Calculated properties

SnSi2 [Imma], (100) surface, 8.1 Å film, hydrogen-capped by vdW-DF → valence band maximum below the vacuum level 4.69 eV
SnGe4Te5 [Cm], (010) surface, 4.2 Å film by PBE → valence band maximum below the vacuum level 4.34 eV